Simulation summary

splitting of chemisorbed SiI₃CH₃ into adsorbed SiI₂CH₃ and an iodine adatom on Si-terminated NbSi₂(101̄2) by RPBE//rev-vdW-DF2 (remark: not checked against measurements; an adsorbed state has a lower form, perhaps behind a barrier) → reaction energy E_rxn, non-interacting separate adsorbates -1.14 eV
single Mo adatom at a close-packed step on Mo(110) with 50% Zn in the edge row, at every other site by r2SCAN+rVV10 (remark: this method missed its lab check on metal adatoms; the adatom is metastable, as it's lower once it enters or rearranges the surface; the slab's magnetism may be an artefact; the added element's arrangement is assumed) → E_ads(step foot) relative to the gas-phase atom (negative = exothermic) -5.383 eV
thermal ALD of Ru on Ru(0001) using Ru(TMM)(p-cymene) followed by H₂, doses: 10 Pa for 2 s then 100 Pa for 10 s, with 5 s purges, cymene: p-cymene, tmm: trimethylenemethane by a mean-field microkinetic model on rev-vdW-DF2 (worse than guessing on published processes) (remark: this model missed its lab check; the model has no sink for the precursor's carbon, so any that stays limits growth; no growth of Ru, with solid C favoured; that may be false, as this functional puts deposition too far uphill; not yet steady) → net growth per cycle (GPC) of Ru at 100 °C 0.015 atoms/nm²
one Ga atom on unsupported monolayer hexagonal BN containing a Stone-Wales defect, at the highest point of the minimum-energy path through the sheet by r2SCAN+rVV10 (remark: the atom heals the defect) → height above the mid-plane of the sheet 2.51 Å, Bader charge on the Ga atom 0.37 e, Hirshfeld moment on Ga 0.39 Bohr magnetons, N↑ − N↓ 1 Bohr magnetons, minimum Ga–N distance 2.23 Å, energy cost of deforming the sheet 0.55 eV
gas-phase reaction Fe(C6H6)(cod) → Fe(cod) + C6H6, cod: 1,5-cyclooctadiene by a collision-limit estimate on CCSD(T)//PBE0-D3(BJ) (remark: not checked against measurements; a ground state's spin is unsure; a large T1 diagnostic) → log10 of an upper bound on the high-pressure rate constant in s⁻¹ at 200 °C -8.3, log10 of an upper bound on the high-pressure rate constant in s⁻¹ at 300 °C -3.3, log10 of an upper bound on the high-pressure rate constant in s⁻¹ at 400 °C 0.2
Si (Fd-3m), V on Si's site at the 90° Shockley partial, Burgers vector 1/6⟨112⟩, line along ⟨110⟩, glide plane (111), core structure: glide set, with the double-period reconstruction, one defect per 15.4 Å of line by r²SCAN → d_NN(V) at the dislocation core, q = -1 2.32 Å, Löwdin atomic charge of V at the dislocation core (defect charge state -1) 0.64 e, Hirshfeld moment on the V atom at the dislocation core (q = -1) 1.77 Bohr magnetons, core-centre distance of the minimum-energy site, charge -1 0.2 Å, excess Voronoi volume, in the undecorated dislocation core, of the lowest-energy site for defect charge -1 2.3 %
TaAl₃(112) (I4/mmm), axes: 3.8 × 3.8 × 8.6 Å by r2SCAN+rVV10//rev-vdW-DF2 (remark: not checked against measurements) → surface energy 2.01 J m-2
layered hexagonal (held flat) Al0.75Sc0.25N with La on 16.7% of the cation sites, clamped to the wurtzite phase's (0001) plane at +3% biaxial strain, one quasi-random Al28Sc12La8N48 cell by LDA (remark: not checked against measurements) → energy relative to the wurtzite film 146.2 meV per formula unit